Simulation summary

[DFT-PBEsol] Y₃Au₃Ag₃In₂Ga (Imm2): mean distance from Ga to its 8 nearest neighbours = 2.857 Å